Simulation summary

With RPBE//rev-vdW-DF2, we obtain for H transfer from adsorbed CH3N(CH3)CH2C(CH2)O to the Ni/Si-terminated NiSi(010) surface (unit cell with b < a < c) to give CH3N(CH3)CHC(CH2)O* and H* (remark: not checked against measurements) a reaction energy (each species adsorbed separately) of -0.54 eV.

With rev-vdW-DF2, we obtain for the band of the Si-O stretch of OH bonded to Si (mixed with the bend of OH bonded to Si; motion of the slab's own bonds; 9 modes per cell) at the reacting site before the step O-H* + Si(nPr)(OMe)3 → O-Si(nPr)(OMe)2* + MeOH on hydroxylated α-cristobalite SiO2(101) (single silanols, 4.9 OH/nm²) (slab model with a cell area of 1.6 nm²) (remark: such values missed their lab check in r2SCAN+rVV10) a harmonic wavenumber (intensity-weighted mean) of 899 cm-1.